DFT results

formula	space group	case	method	remark	result
surface of dried amorphous SiO₂, with exposed Si atoms under strain and 1.4 free OH per square nanometre	-	surface O atom (bonded to Si, and to Al of the adsorbate; 0.5 Å below the adsorbate-free surface's top heavy atom) beside the adsorbed product of the step O-H* + AlMe3 → O-AlMe2* + CH4, coverage 0.69 per nm²	r²SCAN ΔSCF on r²SCAN+rVV10 geometries	its lab check passed, but had no case like this; one small patch, and a learned potential made the glass; the surface is metastable, as it has a lower form; the product may have lower forms	binding energy Eb of the oxygen 1s level with respect to the vacuum level of the surface without adsorbates (calibrated to one measured line) 536.63 eV; O 1s relative binding energy (substrate line set to zero) -1.53 eV; O 1s core-level shift excluding final-state screening, relative to the same line of the substrate -1.45 eV; O 1s XPS shift due to final-state effects, measured from the substrate's own peak -0.08 eV
an N dangling bond (backed by two Si and one Ga) with added F near the interface of Si3N4 on the polar faces of Al0.25Ga0.75N	-	1.4 Å into the amorphous Si3N4 from interface 1, the metal face, (0001), of Al0.25Ga0.75N against Si3N4	hybrid DFT (HSE06)	one site in one model; the carrier is trapped on other atoms nearby; the site was built around H, so may be tight; a lower structure may be missing; a nearby site is lower; a lower state of another sort isn't counted; not checked against measurements	energy required to remove the F atom to a free neutral atom at fixed defect charge 0 1.57 eV
niobium trialuminide	No. 139	vacancy–O defect pair (V(Nb)–Oᵢ), D022 structure	RPBE	not checked against measurements	formation energy above that of the most favorable O site, at the Al-rich extreme where the formation energy of a native defect falls to zero 0.00 eV; formation energy above that of the most favorable O site, at the Nb-rich extreme where the formation energy of a native defect falls to zero 1.01 eV; E_f − E_f,min for O sites at mid-range chemical potentials 0.00 eV
silicon	-	O–F defect pair (Oᵢ–Fᵢ), net spin 1 μB at charge 0 and 0 μB at charge -1, in a metastable form at charge 0	DFT (r2SCAN)	one charge is never the lowest (negative U); such values missed their lab check	ħΩ (charge 0, 0/-1 configuration coordinate) 24 meV; E_rel (q = -1, from the q = 0 geometry) 0.36 eV; electron–phonon coupling strength (Huang–Rhys factor) in charge state -1, from the geometry of charge state 0 9.9; ħΩ (charge -1, 0/-1 configuration coordinate) 37 meV; PL FWHM (0 K, electron capture, initial charge 0) 0.25 eV